Task: estimate the r2SCAN result for Lu2Co2Al in Immm (remark: without LO-TO splitting).
Answer: highest phonon wavenumber at q = 0 (without LO–TO splitting) 324 cm-1

Q: What does MACE-MPA-0 (machine-learned potential) give for ZrGe (zirconium monogermanide) in P63/mmc, #194 (remark: doubtful: it relaxed to a cell whose proportions differ from the given one's by over 8%)?
A: The mean atomic volume is 20 Å³ per atom.

Task: estimate the r2SCAN result for Zn4RhSc in F-43m, #216 (+1.2% uniaxial strain along [001]).
Answer: calculated electronic band gap 0.4 eV

Q: What does LDA give for GaAuNi2 in P4/mmm, #123?
A: The mean atomic volume is 12 Å³ per atom.

Q: What does MS-B86bl give for ZnW2Se4 in Fd-3m, #227?
A: The near-Fermi-level density of states (DOS, window half-width ≈ 0.4 eV) is 0.896 states/eV per atom.

Q: What does PBEsol give for Ga2AlK3Sb3H3 in Cm, #8?
A: The polycrystalline shear wave velocity is 2.132 km s⁻¹ and the elastic-constant Debye temperature TD is 240.5 K.

Q: What does SG4 give for Hf2C in P-31m, #162?
A: The near-Fermi-level density of states (DOS, window half-width ≈ 0.2 eV) is 0.818 states/eV per atom.

Q: What does LDA give for SrAgO2 in C2/m?
A: The formation energy per atom is -1.8 eV atom⁻¹.

Q: What does LDA give for TiSc2B6 in P6/mmm, #191?
A: The lowest optical phonon frequency at Γ (imaginary shown as negative) is 306.7 cm-1.

Q: What does AM05 give for NiWO4 in P2/c (remark: not the ground state)?
A: The net magnetic moment μ is 0.3 Bohr magnetons per atom.

Q: What does optB86b-vdW give for L10 PtV (remark: without LO-TO splitting)?
A: The highest phonon wavenumber at q = 0 (without LO–TO splitting) is 228 cm-1.

Q: What does HSE06 give for Nb2ZnGa5 in Cmmm (on the lattice of Hf2ZnGa5) (remark: without LO-TO splitting)?
A: The highest phonon wavenumber at q = 0 (without LO–TO splitting) is 227 cm-1.

Q: What does r2SCAN give for AlTa8 in I4/mmm, #139 (+0.5% biaxial strain in the (001) plane)?
A: The near-Fermi-level density of states (DOS, window half-width ≈ 0.2 eV) is 0.976 states/eV per atom, the strain energy per atom is 0.690 meV/atom and the average in-plane stress (tensile positive) is 0.968 GPa.

Task: estimate the PBEsol result for Al6OsFe2Ti2Hf in Cm, #8 (remark: doubtful).
Answer: average electron effective mass 3.15 m_e

Task: estimate the PBEsol on HSE06 bands + SOC result for YLiSSe in R3m, #160.
Answer: direction-averaged μe at 300 K 51.49 cm²/(V s), μe,ab (300 K) 54.04 cm²/(V s) and electron mobility μe in the c direction at 300 K 46.40 cm²/(V s)

Q: What does r2SCAN give for Pb4Se2STe in Cm (+2% uniaxial strain along [001])?
A: The calculated electronic band gap is 0.8 eV.

Q: What does HSE06 give for LaYAuGe in Amm2?
A: The mean atomic volume is 26 Å³ per atom.

Task: estimate the PBEsol result for Ga2Ni2La in I4/mmm, #139 (remark: without LO-TO splitting).
Answer: highest phonon wavenumber at q = 0 (without LO–TO splitting) 250 cm-1

Q: What does HSE06 give for AgCs5Cl4 in I4/mmm, #139?
A: The calculated electronic band gap is 1.8 eV.

Task: estimate the SevenNet-0+D3(BJ) (machine-learned potential) result for Li4BaAs2 in R-3m.
Answer: bulk modulus K 39 GPa

Task: estimate the PBEsol result for GeSi3 in I-42d (+1.5% uniaxial strain along [100]).
Answer: mean atomic volume 21 Å³ per atom

Q: What does BEEF-vdW give for Pd4Ca2SiGeP2 in Amm2, #38?
A: The mean atomic volume is 18 Å³ per atom.

Q: What does LDA give for Al2PTaO8 in Cmmm (remark: doubtful)?
A: The average electron effective mass is 0.88 m_e.

Q: What does MACE-MPA-0+D3(BJ) (machine-learned potential) give for PbNiScLi in F-43m, #216?
A: The mean atomic volume is 16 Å³ per atom.